gaseous MoO(NMe2)2⁻, doublet, anion of: bis(dimethylamido)oxomolybdenum by PBE0-D3(BJ)//ωB97X-D3(BJ) → electronic energy of the quartet relative to the doublet 0.13 eV
gaseous Ru(O2CH)2⁻, doublet, anion of: bis(formato)ruthenium by PBE0-D3(BJ)//ωB97X-D3(BJ) (remark: a ground state's spin is unsure) → electronic energy of the quartet relative to the doublet -0.06 eV
gaseous Ir(OAc)⁻, doublet, rearranged, anion of: (acetato)iridium by B2GP-PLYP-D3(BJ)//ωB97X-D3(BJ) (remark: a ground state's spin is unsure; spin-contaminated) → electronic energy of the quartet relative to the doublet -0.03 eV
gaseous Rh(hfac)⁻, doublet, anion of: (hexafluoroacetylacetonato)rhodium by PBE0-D3(BJ)//ωB97X-D3(BJ) → electronic energy of the quartet relative to the doublet 0.44 eV
gaseous IrF(NH2), name: amidofluoroiridium by ωB97M-V//ωB97X-D3(BJ) (remark: a ground state's spin is unsure) → electronic energy of the quartet relative to the doublet 0.10 eV
gaseous RuO2⁺, doublet, cation of: ruthenium dioxide by PBE0-D3(BJ)//ωB97X-D3(BJ) → electronic energy of the quartet relative to the doublet 0.36 eV
gaseous RuBr4⁺, doublet, cation of: ruthenium tetrabromide by r2SCAN-D4//ωB97X-D3(BJ) → electronic energy of the quartet relative to the doublet 0.18 eV
gaseous RuCpCl⁻, doublet, anion of: chloro(cyclopentadienyl)ruthenium by PBE0-D3(BJ)//ωB97X-D3(BJ) (remark: a ground state's spin is unsure) → electronic energy of the quartet relative to the doublet 0.16 eV
gaseous PdCp(NH2)⁺, doublet, cation of: amido(cyclopentadienyl)palladium by B2GP-PLYP-D3(BJ)//ωB97X-D3(BJ) (remark: spin-contaminated) → electronic energy of the quartet relative to the doublet 0.51 eV
gaseous Ni(NMe2)2⁺, doublet, cation of: bis(dimethylamido)nickel by r2SCAN-D4//ωB97X-D3(BJ) (remark: a ground state's spin is unsure) → electronic energy of the quartet relative to the doublet 0.19 eV
gaseous MoOFCl⁻, doublet, anion of: chlorofluorooxomolybdenum by B2GP-PLYP-D3(BJ)//ωB97X-D3(BJ) → electronic energy of the quartet relative to the doublet 0.39 eV
gaseous IrF2(NH2)⁺, doublet, cation of: amidodifluoroiridium by PBE0-D3(BJ)//ωB97X-D3(BJ) → electronic energy of the quartet relative to the doublet 0.57 eV
gaseous Ta(NMe2)2, name: bis(dimethylamido)tantalum by B2GP-PLYP-D3(BJ)//ωB97X-D3(BJ) → electronic energy of the quartet relative to the doublet 0.41 eV
gaseous Rh(NMe2)2, name: bis(dimethylamido)rhodium by B2GP-PLYP-D3(BJ)//ωB97X-D3(BJ) → electronic energy of the quartet relative to the doublet 0.63 eV
gaseous RuO2I2⁻, doublet, anion of: diiododioxoruthenium by r2SCAN-D4//ωB97X-D3(BJ) → electronic energy of the quartet relative to the doublet 0.14 eV
gaseous Ti(NMe2)(OH)⁻, doublet, anion of: (dimethylamido)(hydroxo)titanium by PBE0-D3(BJ)//ωB97X-D3(BJ) → electronic energy of the quartet relative to the doublet 0.24 eV
gaseous RhCl(CO)⁺, doublet, cation of: carbonylchlororhodium by PBE0-D3(BJ)//ωB97X-D3(BJ) → electronic energy of the quartet relative to the doublet 0.31 eV
gaseous Hf(MeCp)Me⁻, doublet, anion of: methyl(methylcyclopentadienyl)hafnium by PBE0-D3(BJ)//ωB97X-D3(BJ) → electronic energy of the quartet relative to the doublet 0.30 eV
gaseous MoCp2Me2⁻, doublet, anion of: bis(cyclopentadienyl)dimethylmolybdenum by PBE0-D3(BJ)//ωB97X-D3(BJ) → electronic energy of the quartet relative to the doublet 0.18 eV
gaseous W(CO)(PH3)⁻, doublet, anion of: carbonyl(phosphine)tungsten by r2SCAN-D4//ωB97X-D3(BJ) → electronic energy of the quartet relative to the doublet 0.15 eV
gaseous IrF2(OH)⁺, doublet, cation of: difluoro(hydroxo)iridium by r2SCAN-D4//ωB97X-D3(BJ) → electronic energy of the quartet relative to the doublet 0.27 eV
gaseous NiCl2(SMe2)⁺, doublet, cation of: dichloro(dimethyl sulfide)nickel by B2GP-PLYP-D3(BJ)//ωB97X-D3(BJ) (remark: a ground state's spin is unsure) → electronic energy of the quartet relative to the doublet -0.01 eV
gaseous RhOF2, name: difluorooxorhodium by ωB97M-V//ωB97X-D3(BJ) → electronic energy of the quartet relative to the doublet 0.54 eV
gaseous OsS2⁺, doublet, cation of: osmium disulfide by ωB97M-V//ωB97X-D3(BJ) → electronic energy of the quartet relative to the doublet 0.22 eV
gaseous CrCl4⁺, doublet, cation of: chromium tetrachloride by ωB97M-V//ωB97X-D3(BJ) → electronic energy of the quartet relative to the doublet 0.56 eV
gaseous Ru(CO)(CNMe)⁺, doublet, cation of: carbonyl(methyl isocyanide)ruthenium by B2GP-PLYP-D3(BJ)//ωB97X-D3(BJ) → electronic energy of the quartet relative to the doublet 0.27 eV
gaseous Rh(OH)⁻, doublet, anion of: hydroxorhodium by PBE0-D3(BJ)//ωB97X-D3(BJ) (remark: a ground state's spin is unsure) → electronic energy of the quartet relative to the doublet 0.02 eV
gaseous CoBr(CO)3⁺, doublet, cation of: bromotricarbonylcobalt by B2GP-PLYP-D3(BJ)//ωB97X-D3(BJ) (remark: a ground state's spin is unsure) → electronic energy of the quartet relative to the doublet 0.14 eV
gaseous Ti(NMe2)2⁻, doublet, anion of: bis(dimethylamido)titanium by PBE0-D3(BJ)//ωB97X-D3(BJ) → electronic energy of the quartet relative to the doublet 0.24 eV
gaseous NiCl(NH2)⁺, doublet, cation of: amidochloronickel by ωB97M-V//ωB97X-D3(BJ) (remark: a ground state's spin is unsure; spin-contaminated) → electronic energy of the quartet relative to the doublet 0.02 eV
gaseous PtOBr2⁺, doublet, cation of: dibromooxoplatinum by r2SCAN-D4//ωB97X-D3(BJ) → electronic energy of the quartet relative to the doublet 0.53 eV
gaseous Mo(CO)3(NH3)⁺, doublet, cation of: amminetricarbonylmolybdenum by PBE0-D3(BJ)//ωB97X-D3(BJ) → electronic energy of the quartet relative to the doublet 0.45 eV